First-principles data

Task: estimate the HSE06 + spin-orbit coupling result for the interface of InAlAs (In content 25%) with InGaAs (In content 50%) on InP(001).
Answer: CBM of the second layer relative to the first layer -0.780 eV, VBM of the first layer relative to the second layer -0.321 eV, calculated energy gap of the first layer 1.75 eV and calculated energy gap of the second layer 0.652 eV

Task: estimate the r2SCAN+rVV10 result for tetragonal ZnSnAs₂ (100) on cubic InP (100), coincidence cell 2.
Answer: work per unit area to separate the interface into two free surfaces 1.98 J/m2, shortest interatomic distance across the interface 2.36 angstrom and interfacial dipole -0.196 eV

Task: estimate the r2SCAN+rVV10 result for cubic HoTe (100) on orthorhombic Zn₂SnO₄ (001) [spinel (100)].
Answer: shortest interatomic distance across the interface 2.23 angstrom and interfacial dipole -0.425 eV

Task: estimate the r2SCAN+rVV10 with HSE06 band edges result for orthorhombic SnS (100) covered by trigonal CaMg₂As₂ (101̄1).
Answer: VBM of the film relative to the substrate 0.292 eV and CBM of the film relative to the substrate 0.905 eV